DFT results

BaAg2IrF8 [P2/m, #10] was studied in r2SCAN, where its nearest neighbours (Ir–F) equals 1.93 Å, its nearest neighbours (Ag–F) equals 2.38 Å and its nearest neighbours (Ba–F) equals 2.61 Å.
Within r2SCAN+U, RbNpSn2Br8 [P2/m, #10] is found to have a magnetisation of 0.10 T.
Within r2SCAN+rVV10, RbAgUTe3 [Cmcm, #63] is found to have an electron density of states mass of 3.5 m_e, an effective density of conduction states at 300 K of 1.6e+20 per cm³, a distance to the next conduction band of its spin of 0.13 eV, a hole mass of 3.8 m_e, a hole density of states mass of 6.7 m_e and an effective density of valence states at 300 K of 4.4e+20 per cm³.
Li2CuN [Pnma] was studied in HSE06, where its calculated least direct gap equals 1.19 eV and its calculated band gap with spin-orbit coupling equals 0.83 eV.